Calculated properties

rhombohedral DyOF, p-type conduction by HSE06 => thermopower S with 1e+18 carriers/cm³ at 300 K 718 μV/K, thermopower S with 1e+19 carriers/cm³ at 300 K 520 μV/K, thermopower S with 1e+20 carriers/cm³ at 300 K 321 μV/K, thermopower S with 1e+21 carriers/cm³ at 300 K 127 μV/K